formula & space group & method & bulk modulus [GPa] \\
\hline
SnGeSi10 & P3m1, no. 156 & r2SCAN & 87 \\